Relaxed structures from a DFT study of the reaction Ga-O-H* + SiH3(NiPr2) → Ga-O-SiH3* + HNiPr2 (next cycle's ligand exchange; following O-H* + GaMe3 → O-GaMe2* + CH4 and then O-GaMe2* + H2O → O-GaMe(OH)* + CH4 and then O-GaMe(OH)* + H2O → O-Ga(OH)2* + CH4; the grafted Ga is bonded to one O and one OH of the surface) on α-cristobalite SiO2(101) with 4.9 single silanols per nm²

They can include metastable forms, forms that only their symmetry keeps from distorting, and reference structures, such as a clean host or a free molecule. Many lattices were held, and may come from another functional. Learned potentials proposed many of the starting structures, and made any amorphous part.

A slab (1 Ga, 19 H, 66 O and 33 Si atoms), relaxed in r2SCAN+rVV10 with the first 40 atoms held:
119
Lattice="12.8567 0 0 -2.0524 12.6918 0 0 0 27.5" pbc="T T F"
H 7.08 2.814 6
H 3.353 5.987 6
H -0.375 9.16 6
H 8.755 12.333 6
H 1.73 0.184 6.474
H 10.859 3.357 6.474
H 7.132 6.53 6.474
H 3.405 9.703 6.474
O 5.86 1.102 7.332
O 2.133 4.275 7.332
O 11.262 7.448 7.332
O 7.535 10.621 7.332
Si 6.589 2.542 7.355
Si 2.862 5.715 7.355
Si -0.866 8.888 7.355
Si 8.264 12.061 7.355
Si 2.254 0.294 7.843
O 9.266 0.518 7.774
Si 11.383 3.467 7.843
O 5.539 3.691 7.774
Si 7.656 6.64 7.843
O 1.812 6.864 7.774
Si 3.929 9.813 7.843
O 10.942 10.037 7.774
O 0 2.816 7.898
O 9.129 5.989 7.898
O 5.402 9.162 7.898
O 1.675 12.335 7.898
Si 5.232 0.017 8.345
O 2.383 1.84 8.29
Si 1.505 3.19 8.345
O 11.512 5.013 8.29
Si 10.634 6.363 8.345
O 7.785 8.186 8.29
Si 6.907 9.536 8.345
O 4.058 11.358 8.29
O 7.806 2.577 8.414
O 4.078 5.75 8.414
O 0.351 8.923 8.414
O 9.48 12.096 8.414
Si 9.108 1.721 8.852
O 10.408 2.677 8.867
Si 5.378 4.892 8.854
O 6.679 5.85 8.865
Si 1.649 8.064 8.852
O 2.953 9.02 8.866
Si 10.782 11.236 8.856
O -0.775 12.196 8.865
O 5.221 0.664 9.827
O 1.52 3.849 9.813
O 10.655 7.013 9.82
O 6.925 10.181 9.826
O 1.448 7.468 10.338
O 8.937 1.146 10.358
O 5.197 4.311 10.351
O 10.597 10.652 10.351
O 0.079 2.188 11.243
O 9.182 5.368 11.235
O 5.453 8.534 11.244
Si 4.533 0.447 11.271
Si 0.849 3.615 11.256
Si 9.977 6.781 11.26
Si 6.26 9.934 11.269
O 1.714 11.718 11.272
O 3.553 1.67 11.639
O -0.184 4.817 11.576
O 8.963 7.995 11.587
O 5.247 11.155 11.61
Si 9.429 1.385 11.885
Si 5.666 4.539 11.887
Si 1.928 7.696 11.869
Si 11.083 10.869 11.885
O 7.137 3.927 12.148
O 3.398 7.07 12.105
O -0.313 10.243 12.142
O 10.889 0.776 12.172
O 5.797 6.112 12.234
O 2.067 9.264 12.208
O -1.654 12.441 12.231
O 9.521 2.95 12.25
O 5.735 0.464 12.374
Si 12.451 1.137 12.387
O 2.011 3.671 12.373
Si 8.681 4.325 12.376
O 11.131 6.8 12.394
Si 4.935 7.47 12.364
O 7.41 9.967 12.406
Si 1.236 10.641 12.407
Si -0.401 5.933 12.735
Si 8.744 9.107 12.749
Si 5.024 12.337 12.675
O 8.36 0.596 12.832
Si 3.317 2.805 12.79
O 4.613 3.78 12.847
O 0.874 6.924 12.828
O 10.009 10.108 12.834
O -0.142 1.8 13.849
O 8.921 5.002 13.84
O 5.126 8.14 13.835
O 1.514 11.255 13.853
O -0.759 5.207 14.15
H 0.78 1.785 14.159
O 2.92 2.167 14.211
H 9.833 4.965 14.165
H 6.023 8.124 14.196
O 8.4 8.379 14.165
O 4.641 11.642 14.153
H 8.78 7.507 14.322
H -0.317 4.374 14.352
H 5.207 10.947 14.535
H 3.574 1.634 14.738
Ga 2.792 11.645 15.04
O 4.648 0.687 15.504
H 5.649 9.912 16.005
O 3.167 10.461 16.318
H 5.018 0.928 16.357
H 4.202 8.154 16.787
Si 4.439 9.612 16.848
H 4.794 10 18.235

A slab (1 Ga, 19 H, 66 O and 33 Si atoms), relaxed in r2SCAN+rVV10 with the first 40 atoms held:
119
Lattice="12.8567 0 0 -2.0524 12.6918 0 0 0 27.5" pbc="T T F"
H 7.08 2.814 6
H 3.353 5.987 6
H -0.375 9.16 6
H 8.755 12.333 6
H 1.73 0.184 6.474
H 10.859 3.357 6.474
H 7.132 6.53 6.474
H 3.405 9.703 6.474
O 5.86 1.102 7.332
O 2.133 4.275 7.332
O 11.262 7.448 7.332
O 7.535 10.621 7.332
Si 6.589 2.542 7.355
Si 2.862 5.715 7.355
Si -0.866 8.888 7.355
Si 8.264 12.061 7.355
Si 2.254 0.294 7.843
O 9.266 0.518 7.774
Si 11.383 3.467 7.843
O 5.539 3.691 7.774
Si 7.656 6.64 7.843
O 1.812 6.864 7.774
Si 3.929 9.813 7.843
O 10.942 10.037 7.774
O 0 2.816 7.898
O 9.129 5.989 7.898
O 5.402 9.162 7.898
O 1.675 12.335 7.898
Si 5.232 0.017 8.345
O 2.383 1.84 8.29
Si 1.505 3.19 8.345
O 11.512 5.013 8.29
Si 10.634 6.363 8.345
O 7.785 8.186 8.29
Si 6.907 9.536 8.345
O 4.058 11.358 8.29
O 7.806 2.577 8.414
O 4.078 5.75 8.414
O 0.351 8.923 8.414
O 9.48 12.096 8.414
Si 1.645 8.064 8.848
Si 9.108 1.719 8.856
O 10.409 2.675 8.868
Si 5.377 4.895 8.858
O 6.682 5.847 8.866
O 2.955 9.014 8.868
Si 10.781 11.237 8.851
O -0.774 12.195 8.865
O 5.238 0.663 9.827
O 1.536 3.833 9.822
O 10.653 7.003 9.825
O 6.962 10.154 9.835
O 1.398 7.472 10.328
O 10.583 10.653 10.341
O 8.93 1.147 10.364
O 5.182 4.36 10.372
O 0.089 2.149 11.223
O 9.229 5.317 11.243
O 5.517 8.469 11.246
O 1.768 11.649 11.218
Si 4.564 0.391 11.268
Si 0.871 3.568 11.263
Si 10.001 6.745 11.273
Si 6.323 9.872 11.281
O -0.159 4.765 11.6
O 8.974 7.94 11.627
O 5.285 11.08 11.598
O 3.569 1.589 11.669
Si 1.914 7.658 11.848
Si 9.423 1.35 11.897
Si 5.652 4.538 11.915
Si 11.096 10.854 11.866
O 3.386 7.005 11.993
O 7.133 3.935 12.125
O -0.297 10.213 12.068
O 10.894 0.75 12.154
O 2.076 9.215 12.237
O -1.631 12.421 12.234
O 9.493 2.907 12.303
Si 4.891 7.461 12.35
O 5.767 0.39 12.371
Si 12.455 1.108 12.373
O 2.026 3.588 12.39
Si 8.678 4.301 12.386
O 5.747 6.091 12.375
O 11.168 6.76 12.39
O 7.452 9.894 12.432
Si 1.244 10.604 12.362
Si 5.05 12.249 12.669
O 8.371 0.525 12.836
Si 3.338 2.734 12.809
Si -0.38 5.885 12.752
O 0.9 6.874 12.836
Si 8.807 9.061 12.794
O 10.04 10.102 12.826
O 4.625 3.719 12.851
O 4.985 8.303 13.748
O -0.151 1.787 13.833
O 8.865 4.999 13.846
O 1.484 11.267 13.793
O 4.667 11.473 14.115
H 0.759 1.738 14.168
O 2.971 2.107 14.245
H 9.772 5.043 14.183
O -0.724 5.167 14.172
H 5.031 10.575 14.23
H -0.358 4.287 14.324
H 8.447 7.445 14.29
O 8.689 8.377 14.251
H 4.51 7.958 14.519
H 3.627 1.565 14.749
Ga 2.814 11.522 14.97
O 4.726 0.536 15.527
H 1.094 8.636 15.64
H 3.259 7.608 15.734
O 3.165 10.138 16.052
H 5.284 0.795 16.264
Si 2.42 8.715 16.3
H 2.286 8.446 17.749

A slab (1 Ga, 19 H, 66 O and 33 Si atoms), relaxed in r2SCAN+rVV10 with the first 40 atoms held:
119
Lattice="12.8567 0 0 -2.0524 12.6918 0 0 0 27.5" pbc="T T F"
H 7.08 2.814 6
H 3.353 5.987 6
H -0.375 9.16 6
H 8.755 12.333 6
H 1.73 0.184 6.474
H 10.859 3.357 6.474
H 7.132 6.53 6.474
H 3.405 9.703 6.474
O 5.86 1.102 7.332
O 2.133 4.275 7.332
O 11.262 7.448 7.332
O 7.535 10.621 7.332
Si 6.589 2.542 7.355
Si 2.862 5.715 7.355
Si -0.866 8.888 7.355
Si 8.264 12.061 7.355
Si 2.254 0.294 7.843
O 9.266 0.518 7.774
Si 11.383 3.467 7.843
O 5.539 3.691 7.774
Si 7.656 6.64 7.843
O 1.812 6.864 7.774
Si 3.929 9.813 7.843
O 10.942 10.037 7.774
O 0 2.816 7.898
O 9.129 5.989 7.898
O 5.402 9.162 7.898
O 1.675 12.335 7.898
Si 5.232 0.017 8.345
O 2.383 1.84 8.29
Si 1.505 3.19 8.345
O 11.512 5.013 8.29
Si 10.634 6.363 8.345
O 7.785 8.186 8.29
Si 6.907 9.536 8.345
O 4.058 11.358 8.29
O 7.806 2.577 8.414
O 4.078 5.75 8.414
O 0.351 8.923 8.414
O 9.48 12.096 8.414
Si 5.374 4.89 8.848
Si 1.652 8.067 8.848
Si 9.103 1.718 8.86
O 10.408 2.674 8.866
O 6.679 5.846 8.869
O 2.957 9.019 8.867
Si 10.783 11.24 8.853
O -0.774 12.197 8.865
O 5.263 0.682 9.808
O 1.512 3.837 9.823
O 10.664 6.983 9.835
O 6.929 10.159 9.837
O 5.136 4.309 10.335
O 1.466 7.488 10.344
O 8.904 1.154 10.361
O 10.618 10.66 10.354
O 1.776 11.691 11.209
Si 4.607 0.419 11.253
O 0.082 2.187 11.273
Si 0.868 3.603 11.283
O 9.199 5.334 11.278
Si 10.015 6.733 11.286
O 5.503 8.493 11.279
Si 6.278 9.924 11.29
O 3.57 1.609 11.597
O -0.139 4.815 11.639
O 8.998 7.953 11.612
O 5.265 11.121 11.643
Si 9.393 1.335 11.899
Si 5.663 4.468 11.855
Si 1.95 7.715 11.87
Si -1.731 10.89 11.878
O 7.133 3.836 12.003
O 10.872 0.719 12.09
O 3.411 7.054 12.114
O -0.263 10.275 12.134
O 5.808 6.039 12.247
O 2.122 9.278 12.23
O -1.639 12.455 12.25
O 9.508 2.897 12.31
Si 4.959 7.401 12.337
O 5.782 0.451 12.356
Si 12.404 1.124 12.382
O 2.054 3.619 12.381
Si 8.651 4.259 12.369
O 11.161 6.747 12.423
O 7.445 9.888 12.416
Si 1.291 10.667 12.379
Si 8.816 9.094 12.74
Si 3.348 2.725 12.751
O 4.634 3.71 12.842
Si -0.337 5.938 12.798
O 0.897 6.981 12.84
O 10.07 10.103 12.834
Si 5.019 12.254 12.796
O 8.367 0.534 12.858
O 1.602 11.337 13.809
O 12.54 1.764 13.867
O 8.82 4.865 13.867
O 5.136 8.022 13.863
H 8.636 5.799 14.015
H 6.027 8.305 14.111
H 0.577 1.91 14.206
O 3.007 2.011 14.171
O 8.58 8.336 14.176
O 4.692 11.555 14.201
H 3.234 1.079 14.276
O -0.431 5.294 14.275
H 11.813 4.564 14.409
H 3.986 8.732 14.7
H 9.163 8.574 14.902
Ga 3.067 11.15 14.879
O 3.235 9.205 15.172
H 3.246 8.967 16.107
H 2.532 0.209 16.397
O 2.737 11.66 16.556
Si 1.383 12.155 17.314
H 0.623 10.992 17.847
H 3.804 0.346 18.445
